Computed values

Formula  Symmetry  Theory  Result
monoclinic WNi2Rh2  C2/m, #12  r2SCAN  average Bader volume per W atom 13.3 Å^3; average Bader volume per Ni atom 10.9 Å^3; average Bader volume per Rh atom 14.6 Å^3
tetragonal Al2CrS4  I-4, #82  r2SCAN  average Bader volume per Al atom 5.2 Å^3; average Bader volume per Cr atom 14.2 Å^3; average Bader volume per S atom 32.2 Å^3
rhombohedral ScTiO3  R-3, #148  r2SCAN+U  average Bader volume per Sc atom 8.5 Å^3; average Bader volume per Ti atom 8.3 Å^3; average Bader volume per O atom 13.1 Å^3
rhombohedral Tl3Bi3TiS8  R-3m, #166  r2SCAN+rVV10  average Bader volume per Tl atom 29.9 Å^3; average Bader volume per Bi atom 21.8 Å^3; average Bader volume per Ti atom 9.4 Å^3; average Bader volume per S atom 28.2 Å^3
monoclinic KVHSe2O7  P21/m, #11  r2SCAN+U  average Bader volume per K atom 19.6 Å^3; average Bader volume per V atom 7.5 Å^3; average Bader volume per H atom 1.2 Å^3; average Bader volume per Se atom 14.2 Å^3; average Bader volume per O atom 15.4 Å^3
orthorhombic UIrGe2  Immm, #71  r2SCAN  average Bader volume per U atom 20.9 Å^3; average Bader volume per Ir atom 21.4 Å^3; average Bader volume per Ge atom 17.4 Å^3
ZrRh6Ga5  Cmmm  r2SCAN  average Bader volume per Zr atom 11.8 Å^3; average Bader volume per Rh atom 16.9 Å^3; average Bader volume per Ga atom 11.5 Å^3
CsAg2CeCl6  R-3  r2SCAN+U  average Bader volume per Cs atom 38.6 Å^3; average Bader volume per Ag atom 19.7 Å^3; average Bader volume per Ce atom 19.9 Å^3; average Bader volume per Cl atom 32.0 Å^3
tetragonal ScHf2Ga9  P4/mmm, #123  r2SCAN  average Bader volume per Sc atom 11.1 Å^3; average Bader volume per Hf atom 14.9 Å^3; average Bader volume per Ga atom 17.8 Å^3
η-Cu2In  P63/mmc, #194  r2SCAN  average Bader volume per Cu atom 13.7 Å^3; average Bader volume per In atom 17.2 Å^3
SrAg2F6  P21/m  r2SCAN  average Bader volume per Ag atom 15.8 Å^3; average Bader volume per Sr atom 16.2 Å^3; average Bader volume per F atom 14.1 Å^3
monoclinic KCoRhSe3  P21/m, #11  r2SCAN  average Bader volume per K atom 21.7 Å^3; average Bader volume per Co atom 12.4 Å^3; average Bader volume per Rh atom 15.5 Å^3; average Bader volume per Se atom 29.4 Å^3